[MACE-MPA-0 (machine-learned potential)] IrNb3Ni3Si5 (R3m): Hill-averaged shear modulus GH = 29.56 GPa, Hill-averaged Young's modulus = 83.47 GPa, C11 = 194.2 GPa, C12 = 110.2 GPa, C13 = 149.9 GPa, C33 = 259.4 GPa
[MS-PBEl] Co2NbRu2Ti (Imm2): calculated bandgap energy = 0.00 eV
[r2SCAN meta-GGA] Ir2LaZn2 (I4/mmm): formation energy per atom = -0.45 eV/atom
[DFT-LDA] AgMo (R-3m): DOS within ~0.2 eV of EF = 0.727 states/eV per atom, mean Fermi velocity ⟨vF⟩ = 6.042 10⁵ m/s